DFT results

| Formula | Symmetry | Case | Theory | Remark | Surface energy per unit area [J/m²] | observed |
|---|---|---|---|---|---|---|
| Mg2Au3TaO6 | C2/m | (110) surface | r2SCAN meta-GGA | - | 1.1 | - |
| ordered LiBaAs0.5P0.5 | Pmmn | (010) surface | r2SCAN meta-GGA | - | 0.7 | - |
| Cs2GeSe3 | C2/m | (11-1) surface | r2SCAN meta-GGA | - | 0.1 | - |
| titanium nickel silicide (TiNi2Si2) | I4/mmm | (105) surface | r2SCAN meta-GGA | - | 1.9 | - |
| zinc telluride (ZnTe) | - | (100) surface | r2SCAN+rVV10 | - | 0.6 | ZnTe (F-43m): surface energy = 0.56 J/m² ((110) face, fracture energy, fracture experiments) |
| ordered CdTe0.8S0.2 | R3m | (11-26) surface | r2SCAN+rVV10 | - | 0.5 | - |
| AgBa4F4LiNa2Te4 | P222 | (101) surface | r2SCAN meta-GGA | - | 0.5 | - |
| lithium platinum silicide (Li2PtSi3) | P6_3/mmc | (10-11) surface | r2SCAN meta-GGA | - | 1.1 | - |
| Mn3(AsO4)2 | P4332 | (100) surface | r2SCAN+U | - | 0.8 | - |
| Cu2ZnGeTe2S2 | P1 | (11-2) surface | r2SCAN+rVV10 | may be polar | 0.6 | - |
| BBrS | Pca2_1 | (110) surface | r2SCAN+rVV10 | - | 0.2 | - |
| nickel boride (Ni3B4) | Immm | (121) surface, no spin | GGA-PBEsol | - | 1.3 | - |